{"compound": "tetragonal Ta2Se8I", "space_group": "I422, No. 97", "method": "PBEsol", "calculated electronic gap between occupied and empty levels [eV]": 0.000}
{"compound": "monoclinic ordered GaAs0.8Sb0.2", "space_group": "Cm, No. 8", "system": "Ge_As defect (site 2 of 4), 1 in 12", "method": "PBEsol", "calculated electronic gap between occupied and empty levels [eV]": 0.000}
{"compound": "CdMnSe2", "space_group": "C2/m", "system": "neutral Cd-on-Mn antisite, 32-atom cell", "method": "PBEsol", "calculated electronic gap between occupied and empty levels [eV]": 0.143}
{"compound": "A-La2O3", "system": "N_O defect (6-fold site), 1 in 18", "method": "PBE0@PBE", "calculated electronic gap between occupied and empty levels [eV]": 2.656, "total spin magnetic moment of the cell [μB]": 1, "maximum local spin moment [μB]": 0.275}
{"compound": "rhombohedral BiSb7", "space_group": "R3m, No. 160", "system": "Bi_Sb⁰ defect (site 3 of 3), 32-atom cell", "method": "HSE03", "calculated electronic gap between occupied and empty levels [eV]": 0.000}
{"compound": "rhombohedral CoNiTi2O6", "space_group": "R3, No. 146", "system": "V_Ti⁰ defect (site 2 of 2), 40-atom cell", "method": "PBE0", "remark": "not the ground state", "calculated electronic gap between occupied and empty levels [eV]": 3.160, "total spin magnetic moment of the cell [μB]": 20, "maximum local spin moment [μB]": 2.941}
{"compound": "rhombohedral ordered Ge0.1Si0.9", "space_group": "R3m, No. 160", "system": "Ga_Ge defect, 1 in 4", "method": "PBEsol", "calculated electronic gap between occupied and empty levels [eV]": 0.000}
{"compound": "rhombohedral ordered RuGe0.25Si0.75", "space_group": "R3, No. 146", "system": "V_Ge⁰ defect, 32-atom cell", "method": "PBE", "calculated electronic gap between occupied and empty levels [eV]": 0.000}
{"compound": "hexagonal Al2GaB3N3P3", "space_group": "P-62m, No. 189", "system": "Pb_Al defect, 1 in 6", "method": "vdW-DF-cx", "calculated electronic gap between occupied and empty levels [eV]": 0.000}
{"compound": "AgCuS", "space_group": "Pnma", "system": "P substituting for S, 1 in 8", "method": "PBEsol", "calculated electronic gap between occupied and empty levels [eV]": 0.000}
{"compound": "ZrWN2", "space_group": "P3", "system": "Hf substituting for Zr (3-fold site), 1 in 9", "method": "r2SCAN", "calculated electronic gap between occupied and empty levels [eV]": 0.000}
{"compound": "Ga4C3", "space_group": "R-3m", "method": "PBE", "calculated electronic gap between occupied and empty levels [eV]": 0.162}
{"compound": "monoclinic Ga5P3AsSb", "space_group": "Cm, No. 8", "system": "V_Ga⁰ defect (site 5 of 5), 30-atom cell", "method": "HSE03", "calculated electronic gap between occupied and empty levels [eV]": 0.000, "maximum local spin moment [μB]": 0.151}
{"compound": "tetragonal Sr2SbF", "space_group": "P4/mmm, No. 123", "system": "O_F defect, 12.5% O", "method": "PBEsol", "calculated electronic gap between occupied and empty levels [eV]": 0.000}
{"compound": "monoclinic ordered Ge0.7Si0.3", "space_group": "Cm, No. 8", "system": "V_Ge⁰ defect (site 1 of 7), 30-atom cell", "method": "HSE06", "remark": "doubtful: the moment doesn't fit the electron count, so bands are partly filled on this k-mesh", "calculated electronic gap between occupied and empty levels [eV]": 0.000, "total spin magnetic moment of the cell [μB]": 0.999, "maximum local spin moment [μB]": 0.061}
{"compound": "SiGe", "space_group": "Imm2", "system": "Sb substituting for Ge (next to 3 Ge and 1 Si), under -1% of biaxial strain in the (001) plane ({10-10} on the underlying hexagonal axes), 1 in 16", "method": "GFN1-xTB (tight binding)", "calculated electronic gap between occupied and empty levels [eV]": 0.000}
{"compound": "In3GaAl2As6", "space_group": "P3m1", "system": "neutral Ga-on-As antisite (site 2 of 6), 36-atom cell", "method": "r2SCAN", "remark": "doubtful: the moment doesn't fit the electron count, so bands are partly filled on this k-mesh", "calculated electronic gap between occupied and empty levels [eV]": 0.000}
{"compound": "orthorhombic Li2PdP2O7", "space_group": "Imma, No. 74", "method": "PBE0@PBE", "calculated electronic gap between occupied and empty levels [eV]": 3.454}
{"compound": "Ga4Al2As5Sb", "space_group": "P3m1", "method": "LDA", "calculated electronic gap between occupied and empty levels [eV]": 0.000}
{"compound": "w-InN", "system": "S_N defect, 12.5% S", "method": "PBE", "calculated electronic gap between occupied and empty levels [eV]": 0.000}
{"compound": "tetragonal SnPbSeTe", "space_group": "P4/nmm, No. 129", "method": "rev-vdW-DF2", "remark": "doubtful", "calculated electronic gap between occupied and empty levels [eV]": 0.064}
{"compound": "trigonal In2Ga2Se3Te", "space_group": "P3m1, No. 156", "system": "Cd_Ga defect (next to 1 In and 3 Se), 1 in 8", "method": "vdW-DF-cx", "calculated electronic gap between occupied and empty levels [eV]": 0.000}
{"compound": "GaAl5N6", "space_group": "P3m1", "system": "O substituting for N (site 5 of 6), 1 in 24", "method": "PBE+D3", "calculated electronic gap between occupied and empty levels [eV]": 0.000}
{"compound": "HfSTe", "system": "V_S⁰ defect in a sheet, 36-atom cell", "method": "PBEsol", "calculated electronic gap between occupied and empty levels [eV]": 0.000}
{"compound": "t-ZrO2", "system": "Sc_Zr defect, 1 in 8", "method": "PBE0", "calculated electronic gap between occupied and empty levels [eV]": 0.000, "total spin magnetic moment of the cell [μB]": 1, "maximum local spin moment [μB]": 0.083}
{"compound": "K2NaGaAs2", "space_group": "C2/c", "system": "Pb substituting for Ga, 1 in 4", "method": "PBEsol", "calculated electronic gap between occupied and empty levels [eV]": 0.000}
{"compound": "trigonal Mo4SSe3Te4", "space_group": "P3m1, No. 156", "method": "rVV10", "calculated electronic gap between occupied and empty levels [eV]": 0.058}
{"compound": "SnGeBi4Se4Te4", "system": "neutral Te vacancy (site 4 of 4) in a sheet, 28-atom cell", "method": "PBEsol", "calculated electronic gap between occupied and empty levels [eV]": 0.000}
{"compound": "β-Ga2O3", "space_group": "C2/m, No. 12", "system": "N_O defect (site 3 of 3), 16.7% N", "method": "HSE06@PBE", "calculated electronic gap between occupied and empty levels [eV]": 1.835, "total spin magnetic moment of the cell [μB]": 1, "maximum local spin moment [μB]": 0.296}
{"compound": "InAlN2", "space_group": "I-42d", "system": "Pb substituting for In, 1 in 8", "method": "B3LYP", "calculated electronic gap between occupied and empty levels [eV]": 0.000}
{"compound": "orthorhombic W2MoSi6", "space_group": "C222, No. 21", "system": "W_Mo⁰ defect, 36-atom cell", "method": "LDA", "calculated electronic gap between occupied and empty levels [eV]": 0.000}
{"compound": "AlN", "system": "V_Al⁰ defect in a sheet, 32-atom cell", "method": "HSE03", "calculated electronic gap between occupied and empty levels [eV]": 1.611, "total spin magnetic moment of the cell [μB]": 3, "maximum local spin moment [μB]": 0.605}